Relaxed structures from a DFT study of CH2CHCH adsorbed on Al/Ir-terminated IrAl(110) precovered with 5.9 AlCl per nm²

They can include metastable forms and reference structures, such as a clean host or a free molecule. Learned potentials proposed many of the starting structures, and made any amorphous part.

A slab (Al38C3Cl6H4Ir32), relaxed in rev-vdW-DF2 with the first 32 atoms held:
83
Lattice="10.4141 0 0 -3.4714 9.8185 0 0 0 25" pbc="T T F"
Ir 0.868 1.227 6
Al 3.471 1.227 6
Ir 6.075 1.227 6
Al 8.678 1.227 6
Al 0 3.682 6
Ir 2.603 3.682 6
Al 5.207 3.682 6
Ir 7.81 3.682 6
Ir -0.868 6.136 6
Al 1.736 6.136 6
Ir 4.339 6.136 6
Al 6.943 6.136 6
Al -1.736 8.591 6
Ir 0.868 8.591 6
Al 3.471 8.591 6
Ir 6.075 8.591 6
Al 0 0 8.126
Ir 2.603 0 8.126
Al 5.207 0 8.126
Ir 7.81 0 8.126
Ir -0.868 2.455 8.126
Al 1.736 2.455 8.126
Ir 4.339 2.455 8.126
Al 6.943 2.455 8.126
Al -1.736 4.909 8.126
Ir 0.868 4.909 8.126
Al 3.471 4.909 8.126
Ir 6.075 4.909 8.126
Ir -2.603 7.364 8.126
Al 0 7.364 8.126
Ir 2.603 7.364 8.126
Al 5.207 7.364 8.126
Ir 0.827 1.24 10.243
Al 3.473 1.226 10.213
Al -0.004 3.685 10.239
Ir 2.612 3.687 10.245
Al 5.222 3.691 10.235
Al 1.724 6.135 10.226
Al -1.746 8.578 10.25
Ir 0.877 8.574 10.22
Al 3.481 8.592 10.239
Ir 6.103 1.224 10.268
Al 8.682 1.214 10.27
Ir 7.847 3.664 10.28
Ir -0.877 6.131 10.287
Al 6.949 6.141 10.266
Ir 4.321 6.16 10.258
Ir 6.074 8.587 10.306
Ir 2.63 0.045 12.309
Al 5.175 0.006 12.286
Al 1.768 2.439 12.283
Al 0.084 0.005 12.416
Ir 4.351 2.452 12.434
Al 6.952 2.451 12.379
Ir 0.877 4.899 12.437
Al 3.483 4.912 12.36
Ir 6.052 4.876 12.358
Al 5.223 7.287 12.448
Al -0.039 7.437 12.399
Ir 2.554 7.369 12.426
Al 8.622 4.931 12.459
Ir -2.585 7.386 12.531
Ir -0.855 2.469 12.561
Ir 4.35 9.755 12.565
Al 3.4 1.129 14.317
Al 5.265 3.746 14.31
Al 8.687 1.198 14.437
Al 0.33 3.557 14.437
Al 1.725 6.126 14.385
Al 3.132 8.678 14.433
C -2.569 7.589 14.476
H -1.922 8.379 14.893
H 6.452 6.092 15.21
C 7.117 6.909 15.501
Cl 4.907 0.055 15.768
Cl 1.891 2.213 15.772
Cl 0.294 5.181 16.102
Cl 3.179 7.039 16.088
Cl 5.276 3.74 16.435
Cl 8.676 1.193 16.562
C 7.207 7.253 16.81
H -2.556 8.069 17.137
H 6.63 6.731 17.576

A slab (Al38C3Cl6H4Ir32), relaxed in rev-vdW-DF2 with the first 32 atoms held:
83
Lattice="10.4141 0 0 -3.4714 9.8185 0 0 0 25" pbc="T T F"
Ir 0.868 1.227 6
Al 3.471 1.227 6
Ir 6.075 1.227 6
Al 8.678 1.227 6
Al 0 3.682 6
Ir 2.603 3.682 6
Al 5.207 3.682 6
Ir 7.81 3.682 6
Ir -0.868 6.136 6
Al 1.736 6.136 6
Ir 4.339 6.136 6
Al 6.943 6.136 6
Al -1.736 8.591 6
Ir 0.868 8.591 6
Al 3.471 8.591 6
Ir 6.075 8.591 6
Al 0 0 8.126
Ir 2.603 0 8.126
Al 5.207 0 8.126
Ir 7.81 0 8.126
Ir -0.868 2.455 8.126
Al 1.736 2.455 8.126
Ir 4.339 2.455 8.126
Al 6.943 2.455 8.126
Al -1.736 4.909 8.126
Ir 0.868 4.909 8.126
Al 3.471 4.909 8.126
Ir 6.075 4.909 8.126
Ir -2.603 7.364 8.126
Al 0 7.364 8.126
Ir 2.603 7.364 8.126
Al 5.207 7.364 8.126
Al 3.464 1.22 10.228
Ir 6.076 1.211 10.249
Al 8.683 1.22 10.225
Al -0.002 3.698 10.247
Al 5.202 3.686 10.222
Ir 7.841 3.678 10.232
Al 1.727 6.138 10.25
Ir 4.317 6.159 10.246
Al 3.484 8.586 10.246
Ir 0.837 1.244 10.258
Ir 2.588 3.688 10.267
Ir -0.868 6.14 10.3
Al 6.949 6.145 10.261
Al -1.74 8.582 10.254
Ir 0.896 8.564 10.265
Ir 6.083 8.589 10.289
Ir 2.624 0.028 12.328
Al 6.897 2.485 12.257
Al 3.484 4.899 12.328
Ir 6.033 4.857 12.333
Al 0.068 0.009 12.441
Al 1.735 2.445 12.361
Ir 4.323 2.435 12.443
Al 8.584 4.93 12.421
Al 5.269 7.282 12.399
Al -0.005 7.43 12.449
Al 1.737 9.811 12.369
Ir 7.84 0.008 12.461
Ir 9.524 2.465 12.46
Ir 0.855 4.931 12.525
Ir -2.58 7.394 12.531
Ir 2.631 7.36 12.518
Al 3.405 1.093 14.312
Al 5.244 3.746 14.337
Al 8.334 1.477 14.362
Al 0.019 3.638 14.388
Al 3.588 8.573 14.387
Al 1.906 6.035 14.489
C -2.458 7.489 14.479
H -1.841 8.293 14.912
H 6.72 5.85 15.187
C 7.378 6.667 15.498
Cl 6.845 2.611 15.782
Cl 3.809 4.768 15.785
Cl 0.999 6.726 16.292
Cl 3.486 0.939 16.419
Cl 0.022 3.105 16.448
Cl 4.075 8.851 16.443
C 7.625 6.869 16.816
H -2.129 7.674 17.148
H 7.18 6.234 17.583

A slab (Al38C3Cl6H4Ir32), relaxed in rev-vdW-DF2 with the first 32 atoms held:
83
Lattice="10.4141 0 0 -3.4714 9.8185 0 0 0 25" pbc="T T F"
Ir 0.868 1.227 6
Al 3.471 1.227 6
Ir 6.075 1.227 6
Al 8.678 1.227 6
Al 0 3.682 6
Ir 2.603 3.682 6
Al 5.207 3.682 6
Ir 7.81 3.682 6
Ir -0.868 6.136 6
Al 1.736 6.136 6
Ir 4.339 6.136 6
Al 6.943 6.136 6
Al -1.736 8.591 6
Ir 0.868 8.591 6
Al 3.471 8.591 6
Ir 6.075 8.591 6
Al 0 0 8.126
Ir 2.603 0 8.126
Al 5.207 0 8.126
Ir 7.81 0 8.126
Ir -0.868 2.455 8.126
Al 1.736 2.455 8.126
Ir 4.339 2.455 8.126
Al 6.943 2.455 8.126
Al -1.736 4.909 8.126
Ir 0.868 4.909 8.126
Al 3.471 4.909 8.126
Ir 6.075 4.909 8.126
Ir -2.603 7.364 8.126
Al 0 7.364 8.126
Ir 2.603 7.364 8.126
Al 5.207 7.364 8.126
Al 3.465 1.232 10.231
Al 0.017 3.682 10.217
Ir 2.634 3.68 10.232
Al 5.219 3.681 10.23
Al 6.956 6.13 10.239
Al 1.758 6.163 10.248
Al 3.47 8.575 10.228
Ir 0.875 1.201 10.277
Ir 6.06 1.222 10.273
Al 8.67 1.196 10.252
Ir 7.827 3.653 10.25
Ir 4.371 6.106 10.265
Ir -0.878 6.17 10.254
Al -1.733 8.586 10.273
Ir 0.822 8.623 10.276
Ir 6.09 8.579 10.306
Al 1.735 2.486 12.282
Al -1.677 4.873 12.281
Ir 0.862 4.873 12.32
Ir 2.743 7.442 12.35
Al 5.193 0.015 12.381
Al 6.965 2.404 12.361
Ir 4.334 2.497 12.437
Ir 6.14 4.859 12.449
Al 3.413 4.978 12.439
Al 0.129 7.299 12.431
Al 5.252 7.296 12.446
Al -3.456 9.786 12.398
Ir 9.551 2.409 12.453
Ir 4.339 9.732 12.524
Ir 2.642 0.012 12.568
Ir -2.574 7.319 12.57
C 2.926 8.828 13.983
Al 0.105 3.803 14.328
H 2.066 9.469 14.335
Al 8.72 1.18 14.367
Al 3.249 1.534 14.434
Al 5.24 3.669 14.398
Al 7.229 5.825 14.447
Al -1.667 8.562 14.444
H 4.357 7.665 15.156
C 3.405 8.201 15.221
Cl 1.594 2.719 15.782
Cl -1.407 4.848 15.79
Cl 4.827 1.982 16.091
Cl 5.704 5.281 16.136
C 2.742 8.199 16.392
Cl 8.662 1.211 16.475
H 1.782 8.708 16.515
Cl -1.619 8.618 16.57
H 3.139 7.673 17.261

A slab (Al38C3Cl6H4Ir32), relaxed in rev-vdW-DF2 with the first 32 atoms held:
83
Lattice="10.4141 0 0 -3.4714 9.8185 0 0 0 25" pbc="T T F"
Ir 0.868 1.227 6
Al 3.471 1.227 6
Ir 6.075 1.227 6
Al 8.678 1.227 6
Al 0 3.682 6
Ir 2.603 3.682 6
Al 5.207 3.682 6
Ir 7.81 3.682 6
Ir -0.868 6.136 6
Al 1.736 6.136 6
Ir 4.339 6.136 6
Al 6.943 6.136 6
Al -1.736 8.591 6
Ir 0.868 8.591 6
Al 3.471 8.591 6
Ir 6.075 8.591 6
Al 0 0 8.126
Ir 2.603 0 8.126
Al 5.207 0 8.126
Ir 7.81 0 8.126
Ir -0.868 2.455 8.126
Al 1.736 2.455 8.126
Ir 4.339 2.455 8.126
Al 6.943 2.455 8.126
Al -1.736 4.909 8.126
Ir 0.868 4.909 8.126
Al 3.471 4.909 8.126
Ir 6.075 4.909 8.126
Ir -2.603 7.364 8.126
Al 0 7.364 8.126
Ir 2.603 7.364 8.126
Al 5.207 7.364 8.126
Al 0.003 3.655 10.233
Al 5.208 3.674 10.226
Al 1.747 6.146 10.237
Ir 4.338 6.14 10.242
Al 6.957 6.139 10.228
Al 3.487 8.604 10.222
Ir 0.904 1.185 10.286
Al 3.473 1.225 10.257
Al 8.671 1.201 10.253
Ir 6.042 1.259 10.267
Ir 2.614 3.66 10.272
Ir 7.79 3.678 10.255
Ir -0.852 6.129 10.268
Al -1.724 8.584 10.255
Ir 0.862 8.61 10.264
Ir 6.122 8.582 10.27
Ir -0.839 2.45 12.343
Al -1.709 4.853 12.336
Al 3.468 4.935 12.291
Al 0.071 7.344 12.328
Al 5.224 0.007 12.364
Al 1.749 2.425 12.379
Ir 6.075 4.905 12.398
Al 5.253 7.339 12.395
Ir 4.308 9.663 12.357
Al 10.347 0.011 12.496
Al 7.038 2.371 12.458
Ir 4.408 2.471 12.543
Ir 0.902 4.901 12.455
Ir -2.544 7.335 12.501
Ir 2.682 7.38 12.474
Ir -0.849 9.786 12.562
C 3.104 8.933 13.996
Al -0.082 3.539 14.316
Al 7.071 5.972 14.328
Al 3.505 1.251 14.427
Al 5.004 3.975 14.422
Al 1.789 6.129 14.391
H 2.206 9.496 14.389
Al -1.546 8.413 14.512
H 4.774 8.004 15.062
C 3.863 8.6 15.208
Cl 3.322 5.074 15.786
Cl 0.383 7.249 15.773
Cl 6.579 4.69 16.147
Cl -2.665 8.674 16.33
Cl -0.054 3.523 16.43
Cl 3.638 1.375 16.543
C 3.558 9.001 16.457
H 2.672 9.605 16.667
H 4.2 8.742 17.299

A slab (Al38C3Cl6H4Ir32), relaxed in rev-vdW-DF2 with the first 32 atoms held:
83
Lattice="10.4141 0 0 -3.4714 9.8185 0 0 0 25" pbc="T T F"
Ir 0.868 1.227 6
Al 3.471 1.227 6
Ir 6.075 1.227 6
Al 8.678 1.227 6
Al 0 3.682 6
Ir 2.603 3.682 6
Al 5.207 3.682 6
Ir 7.81 3.682 6
Ir -0.868 6.136 6
Al 1.736 6.136 6
Ir 4.339 6.136 6
Al 6.943 6.136 6
Al -1.736 8.591 6
Ir 0.868 8.591 6
Al 3.471 8.591 6
Ir 6.075 8.591 6
Al 0 0 8.126
Ir 2.603 0 8.126
Al 5.207 0 8.126
Ir 7.81 0 8.126
Ir -0.868 2.455 8.126
Al 1.736 2.455 8.126
Ir 4.339 2.455 8.126
Al 6.943 2.455 8.126
Al -1.736 4.909 8.126
Ir 0.868 4.909 8.126
Al 3.471 4.909 8.126
Ir 6.075 4.909 8.126
Ir -2.603 7.364 8.126
Al 0 7.364 8.126
Ir 2.603 7.364 8.126
Al 5.207 7.364 8.126
Al 3.464 1.22 10.228
Ir 6.076 1.211 10.249
Al 8.684 1.22 10.225
Al -0.002 3.698 10.248
Al 5.203 3.685 10.222
Ir 7.842 3.678 10.232
Al 1.727 6.138 10.25
Ir 4.317 6.159 10.245
Al 3.484 8.586 10.245
Ir 0.837 1.244 10.258
Ir 2.587 3.688 10.268
Ir -0.868 6.14 10.3
Al 6.949 6.145 10.261
Al -1.74 8.582 10.254
Ir 0.896 8.564 10.265
Ir 6.083 8.589 10.288
Ir 2.624 0.028 12.328
Al 6.897 2.484 12.257
Al 3.485 4.899 12.328
Ir 6.034 4.857 12.332
Al 0.067 0.007 12.441
Al 1.735 2.445 12.362
Ir 4.323 2.435 12.443
Al 8.585 4.929 12.42
Al 5.271 7.282 12.399
Al -0.004 7.431 12.45
Al 1.737 9.811 12.369
Ir 7.839 0.009 12.458
Ir 9.525 2.465 12.464
Ir 0.856 4.933 12.527
Ir -2.58 7.394 12.531
Ir 2.632 7.36 12.516
Al 3.405 1.093 14.312
Al 5.244 3.747 14.336
Al 8.331 1.473 14.362
Al 0.017 3.641 14.391
Al 3.592 8.572 14.384
Al 1.91 6.036 14.49
C -2.448 7.482 14.479
H -1.854 8.302 14.912
H 6.805 5.788 15.184
C 7.434 6.628 15.496
Cl 6.845 2.609 15.782
Cl 3.813 4.771 15.785
Cl 1.024 6.75 16.295
Cl 3.485 0.941 16.419
Cl 4.115 8.872 16.43
Cl 0.027 3.133 16.456
C 7.695 6.822 16.812
H -2.087 7.649 17.144
H 7.292 6.157 17.578

A slab (Al38Cl6Ir32), relaxed in rev-vdW-DF2 with the first 32 atoms held:
76
Lattice="10.4141 0 0 -3.4714 9.8185 0 0 0 25" pbc="T T F"
Ir 0.868 1.227 6
Al 3.471 1.227 6
Ir 6.075 1.227 6
Al 8.678 1.227 6
Al 0 3.682 6
Ir 2.603 3.682 6
Al 5.207 3.682 6
Ir 7.81 3.682 6
Ir -0.868 6.136 6
Al 1.736 6.136 6
Ir 4.339 6.136 6
Al 6.943 6.136 6
Al -1.736 8.591 6
Ir 0.868 8.591 6
Al 3.471 8.591 6
Ir 6.075 8.591 6
Al 0 0 8.126
Ir 2.603 0 8.126
Al 5.207 0 8.126
Ir 7.81 0 8.126
Ir -0.868 2.455 8.126
Al 1.736 2.455 8.126
Ir 4.339 2.455 8.126
Al 6.943 2.455 8.126
Al -1.736 4.909 8.126
Ir 0.868 4.909 8.126
Al 3.471 4.909 8.126
Ir 6.075 4.909 8.126
Ir -2.603 7.364 8.126
Al 0 7.364 8.126
Ir 2.603 7.364 8.126
Al 5.207 7.364 8.126
Ir 0.824 1.234 10.248
Al 3.466 1.218 10.231
Al 0.002 3.675 10.248
Ir 2.618 3.682 10.237
Al 5.225 3.699 10.247
Al 1.735 6.134 10.235
Al -1.761 8.56 10.249
Ir 0.872 8.569 10.224
Al 3.467 8.593 10.249
Ir 6.094 1.229 10.258
Al 8.678 1.226 10.28
Ir 7.851 3.667 10.275
Ir -0.817 6.094 10.259
Ir 4.321 6.167 10.258
Al 6.962 6.163 10.252
Ir 6.013 8.63 10.276
Ir 2.621 0.032 12.325
Al 5.163 0.008 12.282
Al 1.772 2.427 12.281
Ir 6.069 4.894 12.345
Ir 7.808 7.357 12.289
Ir 4.357 2.462 12.45
Al 6.952 2.465 12.373
Ir 0.9 4.885 12.448
Al 3.497 4.921 12.356
Ir 2.55 7.369 12.437
Al 8.632 4.971 12.508
Al 5.269 7.312 12.504
Al -0.093 7.416 12.456
Al -3.389 9.752 12.47
Ir -0.851 2.468 12.562
Ir 4.323 9.772 12.576
Al 3.396 1.123 14.326
Al 5.296 3.801 14.315
Al 8.683 1.21 14.439
Al 0.349 3.543 14.443
Al 1.724 6.126 14.398
Al 3.103 8.692 14.441
Cl 4.914 0.074 15.774
Cl 1.902 2.213 15.775
Cl 0.324 5.159 16.113
Cl 3.17 7.059 16.092
Cl 5.303 3.796 16.43
Cl 8.648 1.224 16.559
